Computed values

LiTiRhGe in F-43m, lattice parameters set to LiHfRhGe values / PBEsol (remark: doubtful) / hole eff. mass (directional harmonic avg.) 0.980 m0
ordered Sn2.5Si0.5N4 in R-3m, lattice parameters set to Sn5GeN8 values / AK13 / hole eff. mass (directional harmonic avg.) 0.947 m0